First-principles data

r2SCAN meta-GGA gives Sc<sub>4</sub>Zr<sub>3</sub>O<sub>12</sub> (P-1, #2) a density of 4.81 g/cm³, an energy above competing phases of 21 meV/atom and a cohesive energy of 7.32 eV/atom. HSE06 hybrid DFT predicts that KCaBi (P4/nmm, #129) has a net moment of 0.00 μB per atom.